First-principles data

| compound | symmetry | case | theory | remark | result |
|---|---|---|---|---|---|
| wurtzite BP | P63mc | +3% uniaxial deformation along [0001], cell otherwise fixed | PET-OMat-S (machine-learned potential) | - | energy difference ΔE with respect to the unstrained lattice 13.41 meV/atom; σ (uniaxial, tension positive) 11.72 GPa |
| α-LiAlO2 | R-3m | -1.5% uniaxial strain along [0001] | DFT (PBEsol) | - | energy difference ΔE with respect to the unstrained lattice 1.482 meV/atom; σ (uniaxial, tension positive) -3.841 GPa |
| cubic AlSb | F-43m | under uniaxial strain of -3% in the [110] direction | DFT (PBE) | - | energy difference ΔE with respect to the unstrained lattice 6.836 meV/atom; σ (uniaxial, tension positive) -2.424 GPa |
| ZnSiN2 | R3m | +4.5% biaxial strain in the (11-20) plane, other dimensions held | DFT (PBE) | - | energy difference ΔE with respect to the unstrained lattice 47.16 meV/atom; half-trace of the in-plane stress tensor (compression negative) 13.18 GPa |
| fcc Ag | - | (001) biaxial strain, ε = -2% | r2SCAN meta-GGA | doubtful | energy difference ΔE with respect to the unstrained lattice 2.478 meV/atom |
| rutile SnO2 | P42/mnm | -3% biaxial strain in (001), no Poisson relaxation | CHGNet 0.3.0 (machine-learned potential) | - | energy difference ΔE with respect to the unstrained lattice 28.94 meV/atom; half-trace of the in-plane stress tensor (compression negative) -13.03 GPa |
| rhombohedral GeTe | - | (0001) biaxial strain, ε = +0.75% | rSCAN | - | energy difference ΔE with respect to the unstrained lattice 0.841 meV/atom; half-trace of the in-plane stress tensor (compression negative) 0.683 GPa |
| tetragonal ScGaAl2N4 | P-42m | (001) biaxial strain, ε = +2.4% | PW91 | - | energy difference ΔE with respect to the unstrained lattice 7.897 meV/atom; half-trace of the in-plane stress tensor (compression negative) 4.331 GPa |
| hexagonal La2O3 | P-3m1 | +1.2% biaxial strain in the (0001) plane | DFT (PBEsol) | - | energy difference ΔE with respect to the unstrained lattice 3.125 meV/atom; half-trace of the in-plane stress tensor (compression negative) 2.679 GPa |
| omega-phase Ti | - | -1.5% biaxial strain in (0001), no Poisson relaxation | GFN1-xTB (tight binding) | - | energy difference ΔE with respect to the unstrained lattice 6.801 meV/atom; half-trace of the in-plane stress tensor (compression negative) -5.987 GPa |
| SiC | P3m1 | -1% uniaxial strain along [1-100] | Tersoff (force field) | - | energy difference ΔE with respect to the unstrained lattice 1.448 meV/atom; σ (uniaxial, tension positive) -4.399 GPa |
| MgZn2O3 | P3m1 | +1% uniaxial strain along [0001] | SevenNet-0 (machine-learned potential) | - | energy difference ΔE with respect to the unstrained lattice 0.652 meV/atom; σ (uniaxial, tension positive) 1.702 GPa |
| cubic BAs | F-43m | -2.4% biaxial strain in the (111) plane | PET-OMAD-S (machine-learned potential) | - | energy difference ΔE with respect to the unstrained lattice 17.24 meV/atom; half-trace of the in-plane stress tensor (compression negative) -8.806 GPa |
| w-AlN | - | +2% biaxial strain in (0001), no Poisson relaxation | PET-OMAD-S (machine-learned potential) | - | energy difference ΔE with respect to the unstrained lattice 12.47 meV/atom; half-trace of the in-plane stress tensor (compression negative) 9.169 GPa |
| zinc blende BeTe | - | under uniaxial strain of +2% in the [111] direction | CHGNet 0.3.0 (machine-learned potential) | - | energy difference ΔE with respect to the unstrained lattice 2.177 meV/atom; σ (uniaxial, tension positive) 1.492 GPa |
| Al | Fm-3m | +1% biaxial strain in the (110) plane, other dimensions held | PET-OMAD-S (machine-learned potential) | - | energy difference ΔE with respect to the unstrained lattice 1.870 meV/atom; half-trace of the in-plane stress tensor (compression negative) 1.802 GPa |
| fcc Pt | - | under uniaxial strain of +1.5% in the [110] direction | GFN1-xTB (tight binding) | - | energy difference ΔE with respect to the unstrained lattice -1.892 meV/atom; σ (uniaxial, tension positive) -0.923 GPa |
| zinc blende ZnSe | F-43m | +2% biaxial strain in (111), no Poisson relaxation | DFT (PBE) | - | energy difference ΔE with respect to the unstrained lattice 7.954 meV/atom; half-trace of the in-plane stress tensor (compression negative) 2.550 GPa |
| zinc blende BeS | - | under uniaxial strain of +1% in the [110] direction | DFT-LDA | - | energy difference ΔE with respect to the unstrained lattice 0.749 meV/atom; σ (uniaxial, tension positive) 1.726 GPa |
| monoclinic B2NP | Cm | under uniaxial strain of -1.5% in the [010] direction | PBE+D3 | - | energy difference ΔE with respect to the unstrained lattice 3.360 meV/atom; σ (uniaxial, tension positive) -7.176 GPa |
| cubic ZnS | - | under uniaxial strain of +0.5% in the [111] direction | DFT (PBEsol) | - | energy difference ΔE with respect to the unstrained lattice 0.139 meV/atom; σ (uniaxial, tension positive) 0.603 GPa |
| tetragonal NiSi3P4 | I-42m | (001) biaxial strain, ε = -3% | DFT (PBEsol) | - | energy difference ΔE with respect to the unstrained lattice 17.95 meV/atom; half-trace of the in-plane stress tensor (compression negative) -5.681 GPa |
| face-centered cubic Ir | - | under uniaxial strain of +1.2% in the [001] direction | GFN1-xTB (tight binding) | - | energy difference ΔE with respect to the unstrained lattice 2.190 meV/atom; σ (uniaxial, tension positive) 3.308 GPa |
| delta′-NbN | - | (0001) biaxial strain, ε = -1% | SevenNet-0 (machine-learned potential) | - | energy difference ΔE with respect to the unstrained lattice 2.372 meV/atom; half-trace of the in-plane stress tensor (compression negative) -3.381 GPa |